RPBE//rev-vdW-DF2 run on the reaction Ru(PhEt)(chd)* + O* → Ru(cyclo[C(CHCH3)CHCHCHCHCH])(chd)* + OH* on Ru(0001) precovered with 5.0 O per nm², 1.59 nm² cell, PhEt: ethylbenzene, chd: 1,3-cyclohexadiene finished: activation barrier from the separately adsorbed reactants = 1.44 eV
rev-vdW-DF2 run on *CCHCHCHCCHO + *O → *CCCHCHCCHO + *OH on Mo(111) (remark: this method missed its lab check) finished: activation barrier from the separately adsorbed reactants = 1.09 eV